Simulation summary

At the rev-vdW-DF2 level, the (110) surface of SrIn₂I₄ in No. 12 (13.3 Å slab) shows a calculated minimum direct band gap of 2.723 eV.

According to HSE06, Ba₆PdN in No. 12 has a density of states within about 0.4 eV of the Fermi energy of 0.804 states/eV per atom.

At the HSE06 level, the (010) surface of Ta₂Mo₂C₃ in No. 12 (7.7 Å slab) shows a calculated band gap E_g of 0.0 eV.

At the PBEsol level, the neutral aluminum self-interstitial in GaAl₇N₇As in No. 6 (32-atom cell, chemical potentials of the pure elements) shows an E_form of 4.9 eV.

According to r2SCAN, a bismuth-on-niobium substitution in K₂NbSnO₆ in No. 225 (1 out of 4) has a unit cell dimension a of 8.125 Å, a doped-site bond distance d_avg, averaged over the 6 nearest neighbours of 2.056 Å and a ΔV_atom/V_atom of 1.544 %.

At the r2SCAN level, a germanium-on-aluminum substitution in AgAl in No. 227 (1 out of 16) (remark: doubtful) shows a substitution energy of 0.5 eV.

At the MS2 level, a neutral As vacancy (site 2 of 5) in In3Ga3PAs5 in Pm (24-atom cell, from the pure elements) (remark: doubtful: it includes the strain energy of another functional's geometry) shows an E_form of 3.1 eV.

At the AM05 level, the neutral nitrogen self-interstitial in HfTa₂Nb₃N₆ in No. 187 (48-atom supercell) shows a density of states within about 0.4 eV of the Fermi energy of 0.226 states/eV per atom.